Calculated properties

Ba3Sc4O9 (R-3m), O vacancy, site 18h at 0.16 0.84 0.78 by r²SCAN with HSE06 band edges (remark: further charges may be stable) => emission width at 300 K (hole capture at charge +1) 0.63 eV
Sr3AlSb3 (Cmce), Co on Al's site, in the growth that favours it most by r²SCAN+rVV10 with HSE06 band edges => formation energy with Fermi level at valence band top (charge +2) 1.61 eV, formation energy with Fermi level at valence band top (charge +1) 1.41 eV, formation energy with Fermi level at valence band top (charge 0) 1.42 eV, formation energy with Fermi level at valence band top (charge -1) 1.81 eV, formation energy with Fermi level at valence band top (charge -2) 2.98 eV
zinc-blende InP (F-43m), Sn on In's site next to a vacancy of In by r2SCAN (remark: Sn_In–v_In can rearrange into a lower defect; v_In can rearrange into a lower defect) => binding energy (positive if they attract) (Sn_In(+1) + v_In(-2) → Sn_In–v_In(-1)) 0.68 eV, binding energy (positive if they attract) (Sn_In(+1) + v_In(-3) → Sn_In–v_In(-2)) 0.90 eV
RhAsS (Pca21), (010) surface plane, top layer S, then Rh, from the bulk band edges by HSE06 => electron affinity 4.3 eV
BiTl3Cl6 (P42/m), (001) surface plane, top layer 2 Cl, then Tl3BiCl2, from the bulk band edges by r²SCAN+rVV10 => ionization potential 7.0 eV
indium gallium zinc oxide (InGaZnO4) (P2/m), Li replacing Zn paired with a vacant Zn site, chemically ordered alloy by PBE0 => transition level above valence band (-2/-3) 2.20 eV
chalcopyrite zinc tin nitride, vacant N site by HSE06 => transition level above valence band (+1/0) 1.17 eV, transition level below conduction band (+1/0) 0.00 eV
CaBi2O4 (C2/c), (110) surface, ending in Bi over CaO3 by r2SCAN => tensile surface stress averaged over directions 0.3 N/m